CsTlRuO4 (#82) by r2SCAN+rVV10 -> nearest neighbours (Ru–O) 1.77 Å, nearest neighbours (Tl–O) 2.62 Å, nearest neighbours (Cs–O) 2.99 Å